Simulation summary

Calculations on Y8Pd2Pt [C2/m] with r2SCAN yield a ρλ figure of merit along the worst transport axis of 36.7 ×10⁻¹⁶ Ω m² and a transport spin polarization of 13 %.